Simulation summary

1. Si, nearest-neighbor Cᵢ–Cᵢ pair, charge -1, spin 1/2, about Cs symmetry, nucleus: Si with 4 Si at 2.31 to 2.36 Å, 3.35 Å from the atom with the most spin, mean of 2 alike: HSE06 (remark: the isotropic part lacks core polarization) ²⁹Si isotropic hf coupling (Axx + Ayy + Azz)/3 -52.3 MHz, b(²⁹Si) (A∥ = a + 2b) -4.30 MHz